Formula, Symmetry, Method, Long-wavelength refractive index (mean over directions)
Y3In3Se2S4, P1, DFT (r2SCAN), 2.698